Simulation summary

Within transition-state theory on HSE06-D3(BJ)//r2SCAN+rVV10 with a CCSD(T) cluster correction, the reaction O-H* + Si2Cl6 → O-Si(SiCl3)Cl2* + HCl (first ligand exchange; SiCl3 = trichlorosilyl) on dried amorphous SiO2, with strained, exposed Si and 1.4 free OH per nm² (slab area 1.45 nm² per cell) (remark: r2SCAN+rVV10 missed its lab check on barriers; may bind too strongly, as part of the slab is held; one patch of a glass that a learned potential made) is found to have a log10 of the first-order rate constant in s⁻¹ for barrier crossing from the adsorbed state at 100 °C of -2.5, a log10 of the first-order rate constant in s⁻¹ for barrier crossing from the adsorbed state at 200 °C of 0.4, a log10 of the first-order rate constant in s⁻¹ for barrier crossing from the adsorbed state at 300 °C of 2.3 and a log10 of the first-order rate constant in s⁻¹ for barrier crossing from the adsorbed state at 400 °C of 3.6. The etch step (*Ge)2(*GeH)Ge(OH) + H2O(g) + H2O(g) → (*Ge)2Ge(OH)2 + *GeH2 + H2O(g) (H2O breaking the Ge-Ge dimer bond, with a second H2O as the proton's relay) on germanium (100) surface in the 2×1 reconstruction with one hydrogen atom at each end of every dimer (supercell cross-section 1.28 nm²) was studied in transition-state theory on rev-vdW-DF2//r2SCAN+rVV10 (remark: r2SCAN+rVV10 missed its lab check on barriers), where its base-10 logarithm of the first-order rate constant in s⁻¹ for reaction of the adsorbed reactant at 25 °C equals -4.3, its base-10 logarithm of the first-order rate constant in s⁻¹ for reaction of the adsorbed reactant at 250 °C equals 2.4 and its base-10 logarithm of the first-order rate constant in s⁻¹ for reaction of the adsorbed reactant at 600 °C equals 6.0.